First-principles data

| Formula | Space group | Case | Theory | Result |
|---|---|---|---|---|
| trigonal SnSiC$_{2}$ | P3m1 | - | HSE06@PBE | computed widest gap near the Fermi level 2.006 eV; computed gap between filled and empty levels 2.006 eV |
| trigonal Zn$_{3}$SiSe | P3m1 | - | r²SCAN+rVV10 | computed band gap 0.0 eV |
| ZnO | P42/mnm | (100) surface, 11.1 Å film | DFT (LDA) | mean distance to the nearest neighbour 1.880 Å; distance between the film's outermost nuclei 8.776 Å; shortest distance between two atoms 1.826 Å |
| orthorhombic Ga$_{2}$NP | Pmn2$_{1}$ | - | DFT-PBE | computed band gap 0.0 eV |